Simulation summary

Ru diffusion along the coincidence-site-lattice interface between Mo(110) and Ti-terminated TiN(111), matched at 14:13 surface cells, rotated by 0.8°, TiN strained by 0.2% and -2.7%
functional: RPBE
remark: the same calculation in r2SCAN missed its lab check; an idealized interface; may depend on the cell's width
Ru interstitial(cy) migration barrier along [$\bar{1}$11]: 1.31 eV
Ru interstitial(cy) migration barrier along [1$\bar{1}$2]: 1.31 eV